pseudomorphic Si0.5Ge0.5 layer on the Si(001) substrate, Ge atom (bonded to 3 Si at 2.40 to 2.49 Å; 2.1 Å from the defect's centre; 7.8 Å into the Si0.5Ge0.5 from the other interface) at a Si vacancy (charge -1; spin moment 1 μB; 7.7 Å into the Si0.5Ge0.5 from the interface) in a stack
functional: HSE06 ΔSCF
remark: atoms' shifts narrowly missed their lab check; one small model of the interface; the mean of any spin-split line
Ge 2p XPS peak shift towards higher binding energy from the mean peak position inside defect-free Si0.5Ge0.5: -0.85 eV

aluminum nitride (AlN), technetium incorporated on the aluminum sublattice (Tc_Al), charge +2, spin 1, about C3v symmetry, nucleus: Al with 4 N at 1.86 to 1.96 Å, 3.18 Å from the atom with the most spin, mean of 6 alike
functional: DD-PBE0 on HSE06 geometries
remark: the isotropic part lacks core polarization
a_iso(²⁷Al): 8.53 MHz
b(²⁷Al) = (A∥ − A_iso)/2: 1.26 MHz

a-InGaO (In:Ga = 1:5), O atom (bonded to 3 Ga at 1.84 to 2.15 Å), quenched structure 8, no defects
functional: LAK on r2SCAN geometries
remark: such values missed their lab check; a learned potential made the glass
¹⁷O QCC (C_Q): 4.67 MHz

oxidative reaction between the ClO⁻ ion and the Si–H bond of SiH2(GeH3)–H (model cluster for SiGe) in aqueous medium, stepwise oxidative pathway, 1 M etchant, 3 added explicit waters
functional: PBE0-D3(BJ)/SMD//B3LYP-D4
remark: this method missed its lab check
complexation free energy at 25 °C (reactant complex minus separated reactants): 30.6 kJ/mol
first transition-state free energy referenced to the reactants at infinite separation (silicon–oxygen bond formation, 25 °C): 47.4 kJ/mol
ΔGIM relative to the sum of the isolated reactants (adduct intermediate, T = 25 °C): 43.0 kJ/mol
Gibbs energy of TS II relative to the separated reactants, H–O bond formation, Si–H bond cleavage and O–Cl bond cleavage, 25 °C: 70.4 kJ/mol
Gibbs energy ΔG of the post-reactive complex relative to the reactants at infinite separation (25 °C): -364.9 kJ/mol

amorphous organosilicate dielectric (SiCOH) with a CH2 bridge fraction of 0.25 (model composition Si32C16O48H32), reaction Si-O + H2S → Si-SH + H-O of one molecule with one Si-O bond, attack at the Si of one SiO3C1 unit, 1.62 Å bond taken as typical, leaving O shared by 2 Si with a bridging angle of 133°
functional: rev-vdW-DF2 on r2SCAN+rVV10 geometries
remark: not checked against measurements; the glass is a bond-switching model
ΔE(free molecule + empty glass → pre-reaction complex): -0.58 eV

hydroxylated α-Al2O3(0001) surface with 15.3 bridging OH groups per nm², N atom (in a molecule with no bond to the surface; bonded to 2 C) of intact adsorbed 1,2,4-triazole, adsorption density 0.73 nm⁻²
functional: HSE06 ΔSCF on r2SCAN+rVV10 geometries
N 1s binding energy (referenced to the vacuum level of the adsorbate-free surface, calibrated to one measured line): 403.70 eV

amorphous Al2O3 on amorphous InGaZnO4, Ga vacancy with added 2 H (charge -1; 2.3 Å into the amorphous InGaZnO4 from the interface; nearest its centre are Zn at 1.1 Å, O at 2.0 Å and O at 2.0 Å) in a stack
functional: PBEsol on HSE06 geometries
remark: atoms' shifts narrowly missed their lab check; one small model of the interface; includes a wider rearrangement of the stack; an unsure alignment; the passivant doesn't stay bonded at the defect
defect-induced Zn 2p BE shift in the initial-state approximation (one atom, 1.1 Å from the defect center): 0.13 eV
initial-state O 1s BE shift due to the defect for the atom with the lower of 2 distinct values 2.0 Å from its center: -0.59 eV
change in O 1s binding energy on introducing the defect (initial-state model, single atom, higher in value of 2 kinds of site 2.0 Å from the defect centre): 0.42 eV
defect-induced O 1s BE shift in the initial-state approximation (one atom, 2.1 Å from the defect center): 1.24 eV
defect-induced Ga 2p BE shift in the initial-state approximation (one atom, 2.6 Å from the defect center): 0.36 eV
defect-induced O 1s BE shift in the initial-state approximation (one atom, 2.6 Å from the defect center): 0.90 eV

a 5-atom Co cluster on α-cristobalite SiO2(101) with 2.4 OSiMe3 and 2.4 OH per nm², unreacted with the surface
functional: rev-vdW-DF2
remark: the same calculation in r2SCAN+rVV10 missed its lab check; may include a change of the surface itself; an atom lies within the surface; rests on an intact structure that is metastable against reacting with the surface; the flat form may be barely stable, or a saddle; the flat form isn't level
heaped or upright minus flat-lying energy difference: -1.17 eV

aqueous Si-Ge scission with HF2⁻ as the etching species (Si(OH)3-Ge(SiH3)3 cluster for SiGe), 1 M etchant, 3 more waters treated explicitly, associative channel
functional: LC-ωPBE-D3(BJ)/SMD//B3LYP-D4
remark: this method missed its lab check
complexation free energy at 25 °C (reactant complex minus separated reactants): 14.4 kJ/mol
ΔG‡(TS1) vs. separated reactants (Si–F formation + H transfer, 25 °C): 55.4 kJ/mol
ΔG for forming the first intermediate, an adduct, from the separate reactants at 25 °C: 30.3 kJ/mol
Gibbs energy of the 2nd intermediate with respect to the infinitely separated reactants at 25 °C (bond ruptured, new group attached to the centre): 11.3 kJ/mol
free energy of the third activated complex (H transfer) relative to the sum of the individual reactant free energies at 25 °C: 29.4 kJ/mol
Gibbs energy ΔG of the post-reactive complex relative to the reactants at infinite separation (25 °C): -74.9 kJ/mol

Zn2SnO4 (P4122) with Hf on 12.5% of the Zn sites (3.1×10²¹ cm⁻³), periodic array of neutral dopants, site beside 6 O, at the undoped r2SCAN lattice, site symmetry 1, no spin-orbit coupling
functional: LAK on r2SCAN geometries
remark: not checked against measurements; another form is close in energy, and other methods may prefer it; the conduction band edge is ill-defined
dopant-induced shift of the lowest CBM sublevel: -0.733 eV
CB-edge spectral weight in the lowest split level: 69 %
ΔE of the second-lowest split CBM level (doped minus undoped): 1.196 eV
CB-edge spectral weight in the 2nd-lowest split level: 25 %

amorphous Ta2O5, reaction Ta-O + H2S → Ta-SH + H-O of one molecule with one Ta-O bond, at one 1.94 Å bond picked for a low product, with the attacked Ta bonded to 6 O, and the leaving O to 2 Ta at an angle of 133° to the bond
functional: transition-state theory on r2SCAN+rVV10
remark: not checked against measurements; a learned potential made the glass; other bonds change too; the search is unsure in glasses with a metal; includes the molecule's move from another atom, where it may react more easily; the attacked bond doesn't fully break; a higher saddle may lie on the way; no tunnelling or back reaction
base-10 logarithm of the unimolecular rate constant in s⁻¹ for reaction of the pre-reactive complex at 400 °C: -13.5
base-10 logarithm of the unimolecular rate constant in s⁻¹ for reaction of the pre-reactive complex at 900 °C: -2.2

amorphous oxide with a metal composition of In:Ga:Zn = 1:3:6, O atom (bonded to 1 Ga and 3 Zn; to 1 Ga and 2 Zn without the defect; 3.46 Å from the defect) at interstitial H (charge -1; as a hydroxyl; nearest metals Zn at 2.6 Å, Zn at 2.7 Å, Zn at 2.9 Å, Ga at 3.0 Å and In at 3.2 Å)
functional: DFT-r2SCAN
remark: not checked against measurements; a learned potential made the glass; it may ionize in a larger cell; metals trap two of the electrons, and in HSE06 such forms are almost never as stable as charge +1; without the cell's charged background, about 0.2 eV higher per unit of positive charge; with the core hole its sign may differ
initial-state O 1s binding energy relative to the average for oxygen in the defect-free film: 0.41 eV
initial-state O 1s core-level binding energy shift relative to the same atom in the defect-free structure: 0.26 eV

oxygen vacancy with an added hydrogen atom near the interface of monoclinic HfO2(001) deposited on amorphous SiO2, interface 1, 5.9 Å deep in the monoclinic HfO2
functional: TASK
remark: one site in one model; a metastable level in HSE06; the same calculation in HSE06 missed its lab check
(+1/0) charge transition level above the VBM of monoclinic HfO2: 5.01 eV

cubic copper (Cu) (Fm-3m, no. 225), vacancy-mediated migration of cadmium, substitutional on the Cu site, paired with V_Cu
functional: PBEsol on r2SCAN geometries
remark: the same calculation in r2SCAN missed its lab check on differences between solutes
intrinsic diffusion activation energy (equilibrium vacancies): 1.82 eV
activation energy of diffusion at a fixed vacancy concentration: 0.57 eV

beta-PbF2 (111), reaction Pb* + NH3(g) → Pb(NH3)* at a top Pb atom (originally bonded to 7 F), surface unit cell of 1.35 nm²
functional: HSE06-D3(BJ)//r2SCAN+rVV10
remark: not checked against measurements
reaction energy ΔE for taking up the ligand: -0.58 eV

isolated slab with 8 metal-atom layers built from bulk ferroelectric Pca21 HfO2 in the (101) orientation, c as polar axis, peroxo groups on both surfaces from 1 additional O per 36 Å² on each
functional: r2SCAN+rVV10
remark: not checked against measurements; includes the effect of the field from its faces' net charge; the bare film is only metastable; it may have no barrier to the lower form; only metastable
energy change on O2 uptake by the bare film to form peroxide, per oxygen atom added (negative if favored): -0.426 eV

all-amorphous HfO2-on-In2O3 stack, Hf atom (bonded to 5 O at 1.90 to 2.17 Å; 3.1 Å from the defect's centre; 2.3 Å into the amorphous HfO2 from the interface) at an O vacancy with 2 La in place of 2 Hf beside it (charge 0; 1.6 Å into the amorphous HfO2 from the interface) in a stack
functional: PBEsol ΔSCF on HSE06 geometries
remark: atoms' shifts narrowly missed their lab check; one small model of the interface; includes a wider rearrangement of the stack; the frozen core made Hf's shifts 21% too large in test molecules
Hf 4f core-level shift (CLS) referenced to the same atom in the defect-free cell: -0.26 eV
initial-state component of the Hf 4f CLS vs. the same atom in the defect-free cell: -0.32 eV
ΔEB^final(Hf 4f), screening term only, vs. the same atom without the defect: 0.06 eV

reaction Ir(Cp)* → Ir(cyclo[CCHCHCHCH])* + H* on Ir(111)
functional: harmonic transition-state theory on rev-vdW-DF2
remark: this method missed its lab check on barriers; an adsorbate's ring lies on the surface, and has nearly left its metal
300 °C reverse rate constant per site at unit coverages, log10(k/s⁻¹): 6.3

zinc-blende InP (F-43m), N on P's site next to O on P's site, charge -1, C1 but nearly Cs symmetry, atom: the defect's N, with 4 In as neighbours
functional: DFT-r2SCAN
ωE (stiffest axis, all other atoms clamped): 470 cm^-1
ν̃_E (intermediate-stiffness axis, all other atoms fixed): 451 cm^-1
single-atom vibrational frequency in the softest direction with all other atoms frozen: 347 cm^-1

thermal ALD of rhodium on Rh(111) with Rh(N,N'-dimethylacetamidinate)(CO)2 followed by B2H6, doses: 10 Pa for 2 s then 100 Pa for 10 s, with 5 s purges, Me-amd: N,N'-dimethylacetamidinate
functional: a mean-field microkinetic model on optB88-vdW//rev-vdW-DF2 (worse than guessing on published processes)
remark: this model missed its lab check; the model has no sink for the precursor's carbon, so any that stays limits growth; saturation is unsure, as dense layers rebuild the surface; no growth of Rh, with solid B favoured; that may be false, as this functional puts deposition too far uphill
net growth per cycle (GPC) of Rh at 200 °C: 0.010 atoms/nm²

chlorinated rutile TiO2(110), with 2.6 terminal Cl and 2.6 bridging Cl per nm², surface O atom (bonded to H and 2 Ti; donating an H bond to Br; 1.2 Å below the adsorbate-free surface's top heavy atom) beside reacted HBr (split into Br (on Ti) and H (on O)), coverage 0.87 per nm²
functional: r2SCAN ΔSCF on r2SCAN+rVV10 geometries
remark: its lab check passed, but had no case like this; other products may be lower
O 1s binding energy (referenced to the vacuum level of the adsorbate-free surface, calibrated to one measured line): 537.71 eV
O 1s relative binding energy (substrate line set to zero): 1.13 eV
O 1s core-level shift excluding final-state screening, relative to the same line of the substrate: 0.24 eV
relaxation contribution to the O 1s chemical shift with respect to the substrate peak: 0.89 eV

amorphous oxide with a metal composition of In:Ga:Zn = 2:1:1, In atom (bonded to 6 O; 2.50 Å from the defect) at interstitial H (charge -1; as a hydroxyl; nearest metals Ga at 2.4 Å, In at 2.5 Å, Ga at 2.7 Å, Zn at 2.7 Å and In at 2.7 Å)
functional: DFT-r2SCAN
remark: not checked against measurements; a learned potential made the glass; metals trap two of the electrons, and in HSE06 such forms are almost never as stable as charge +1; includes a lasting rearrangement of the glass; without the cell's charged background, about 0.2 eV higher per unit of positive charge; with the core hole its sign may differ
initial-state In 1s binding energy relative to the average for indium in the defect-free film: -0.17 eV
initial-state In 1s core-level binding energy shift relative to the same atom in the defect-free structure: 0.11 eV

ordered Hf0.5Zr0.5O2 (Pc, no. 7), strontium-tungsten pair (Sr_Hf–W_Hf), polar orthorhombic phase, Hf and Zr in alternate (001) planes, charge -2, spin 1, about C1 symmetry, nucleus: Zr with 7 O at 2.04 to 2.25 Å, 3.43 Å from the atom with the most spin
functional: DFT-HSE06
remark: hardly checked against measurements for such a metal; the isotropic part is numerically unsure by about 3 MHz; the isotropic part lacks core polarization
isotropic component of the ⁹¹Zr hyperfine tensor: -5.90 MHz

cubic calcium oxide (CaO) (Fm-3m, no. 225), mode I cleavage on (211), cleaved with a step, in-plane cell dimensions 6.78 × 8.30 Å
functional: DFT-r2SCAN
remark: not checked against measurements
relaxed work of separation W_sep for the lowest-energy structure found with r2SCAN (both surfaces combined): 3.47 J/m2

O vacancy with 2 F atoms added near the interface between HfSiO4 and Si(001), 0.4 Å into amorphous HfSiO4 from interface 1, the upper Si(001) face against HfSiO4
functional: DFT-r2SCAN
remark: one site in one model; not checked against measurements
binding energy (positive if bound) relative to 2 separate atoms of interstitial F 6.8 Å into the amorphous HfSiO4 (Fermi level at the VBM of Si): 1.15 eV
binding energy (positive if bound) relative to 2 separate atoms of interstitial F 6.8 Å into the amorphous HfSiO4 (Fermi level at mid-gap of Si): 0.39 eV
binding energy (positive if bound) relative to 2 separate atoms of interstitial F 6.8 Å into the amorphous HfSiO4 (Fermi level at the CBM of Si): -0.37 eV

In2O3 with an amorphous structure, H atom (neighbours In at 1.89 Å (which has 5 O), In at 1.98 Å (5 O); nearest O at 2.74 and 2.77 Å) at an O vacancy holding one H (charge +1; as H on metal; the missing O was bonded to 4 In; nearest metals In at 2.3 Å, In at 2.4 Å, In at 2.5 Å, In at 2.6 Å and In at 3.5 Å)
functional: LAK on r2SCAN geometries
remark: such values missed their lab check, which had only other elements; a learned potential made the glass
²H QCC (C_Q): 0.062 MHz
asymmetry parameter η of the electric field gradient tensor: 0.07

surface reaction Co(CH2CHCH2)(CO)3_ads → Co(CH2CHCH2)(CO)2_ads + CO_ads over Co(0001)
functional: harmonic transition-state theory on r2SCAN+rVV10//rev-vdW-DF2
remark: the same calculation in rev-vdW-DF2 missed its lab check on barriers; its magnetic state may differ from rev-vdW-DF2's; it probably has a faster way to split; the saddle is mainly another motion than the bond's breaking
300 °C reverse rate constant per site at unit coverages, log10(k/s⁻¹): 6.3
log10 of the reactive sticking coefficient at 300 °C: 0.0

isolated slab with 4 metal-atom layers built from bulk ferroelectric Pca21 ZrO2 in the (011) orientation, 3 adsorbed H2O per face in a 38 Å² cell, negative face given 1 H⁺ taken from the positive face, polar direction c
functional: HSE06 on r2SCAN+rVV10 geometries
remark: not checked against measurements; some molecules are loosely bound and turn easily; sensitive to the arrangement of H; the k-mesh can miss a band edge
E_vac − E_CBM(bulk) at the positive polar face: 1.43 eV

a-GaZnO (Ga:Zn = 1:2), O atom (neighbours Ga at 1.84 Å (which has 4 O), Zn at 1.89 Å (4 O), Ga at 1.90 Å (4 O); 2.04 Å from the defect) at an O vacancy (charge +2; the missing O was bonded to 1 Ga and 2 Zn; nearest metals Zn at 1.9 Å, Ga at 2.2 Å, Zn at 2.6 Å, Ga at 3.2 Å and Ga at 3.9 Å)
functional: HSE06 on r2SCAN geometries
remark: such values missed their lab check; a learned potential made the glass; includes a lasting rearrangement of the glass
¹⁷O QCC (C_Q): 6.02 MHz
asymmetry parameter η of the electric field gradient tensor: 0.77

an intermediate of the gas-phase ligand exchange WOF4 + In(CH3)3 → WO(CH3)F3 + In(CH3)2F, singlet, with both the old and the new bonds
functional: ωB97X-D3(BJ)
interatomic distance R(W-F) for the bond cleaved during the reaction: 1.93 Å
MBO of the W–F bond that breaks in the reaction: 0.73
interatomic distance R(In-C) for the bond cleaved during the reaction: 2.27 Å
MBO of the In–C bond that breaks in the reaction: 0.66
W–C distance (bond formed in the reaction): 2.59 Å
Mayer bond order of the W–C bond formed in the reaction: 0.36

cubic nickel monoaluminide (NiAl) (Pm-3m, no. 221), He bound to the Al vacancy, He with 7 Al and 7 Ni neighbors, one Ni leaving its site to form the antisite Ni_Al
functional: RPBE on rescaled r2SCAN geometries
remark: not checked against measurements; the lone vacancy reconstructs, with one Ni atom moved from its own site to a site of Al
interstitial He–vacancy binding energy without zero-point correction (positive = attractive): 2.87 eV
trapping energy of interstitial helium at the vacancy (positive if trapping is favourable, including r2SCAN zero-point energy): 2.87 eV

OH-terminated 4H-SiC(0001), one OH per outermost Si atom, ordered monolayer of the silanetriol C6H8O3Si (O-H* + R-Si(OH)3 → O-Si(OH)2R* + H2O, R = phenyl), coverage 4.88 molecules nm⁻², 2 per surface cell
functional: r2SCAN+rVV10 on rev-vdW-DF2 geometries
remark: this kind of calculation missed its lab check; on the hexagonally stacked one of this polytype's two terraces; such changes were mostly too negative; the silanes aren't cross-linked; the uncoated slab has two close forms, which differ in work function
work function shift ΔΦ on coating (vacuum-level step, excluding band bending): -0.10 eV